DFT results

Mg2AgGaSe4 in I-42m | SOGGA | direction-averaged hole mass mh (harmonic mean) 0.403 m0 | Voigt–Reuss–Hill shear modulus 15.51 GPa | Young's modulus (Voigt–Reuss–Hill average) 42.48 GPa | single-crystal elastic constant C11 68.33 GPa | single-crystal elastic constant C12 50.05 GPa | single-crystal elastic constant C13 47.59 GPa
Sn2GeZnO4 in Pm | SCAN+rVV10 | direction-averaged hole mass mh (harmonic mean) 0.505 m0
ordered SrTe0.75S0.25 in Pm-3m | PBEsol | direction-averaged hole mass mh (harmonic mean) 0.342 m0 | Voigt–Reuss–Hill shear modulus 23.83 GPa | Young's modulus (Voigt–Reuss–Hill average) 59.23 GPa | largest normal-mode wavenumber at the simulation cell's Brillouin-zone center 148.2 cm-1 | mixing energy relative to SrTe and SrS in the Fm-3m structure 68.97 meV/atom | νH 0.243
Rb6TeSF2 in Fm-3m | PBEsol | direction-averaged hole mass mh (harmonic mean) 0.877 m0 | Voigt–Reuss–Hill shear modulus 12.95 GPa | Young's modulus (Voigt–Reuss–Hill average) 32.39 GPa | largest normal-mode wavenumber at the simulation cell's Brillouin-zone center 235.3 cm-1 | νH 0.250 | longitudinal sound speed in the polycrystalline material 3.201 km s⁻¹
Mg2Zn3S3Te2 in R3m | MS1 | direction-averaged hole mass mh (harmonic mean) 0.313 m0
In2GaPAs2 in Pm | r2SCAN | direction-averaged hole mass mh (harmonic mean) 0.092 m0 | Voigt–Reuss–Hill shear modulus 35.46 GPa | Young's modulus (Voigt–Reuss–Hill average) 90.08 GPa | mixing energy relative to In3PAs2 and Ga3PAs2 in the Pm structure 22.20 meV/atom | νH 0.270 | theoretical Vickers hardness (Hv, empirical model) 5.354 GPa
SrI2 in R-3m, sheet, 2 layers | r²SCAN+D4 | direction-averaged hole mass mh (harmonic mean) 3.615 m0
Pt3SeS5 in Cm, sheet, 1 layer | r²SCAN+rVV10 | direction-averaged hole mass mh (harmonic mean) 1.237 m0
Sn6Se11S in Cm | rev-vdW-DF2 (remark: doubtful) | direction-averaged hole mass mh (harmonic mean) 0.840 m0
Cd3Zn3S2TeSe3 in Pm | PBEsol | direction-averaged hole mass mh (harmonic mean) 0.200 m0 | mixing energy relative to Cd3Zn3S2Se4 and Cd3Zn3S2Te4 in the Pm structure -8.970 meV/atom
LiHfZrN3 in C2/m | r2SCAN (remark: doubtful) | direction-averaged hole mass mh (harmonic mean) 0.787 m0
K4AgAu3Zr2S8 in C2 | r2SCAN (remark: doubtful) | direction-averaged hole mass mh (harmonic mean) 0.703 m0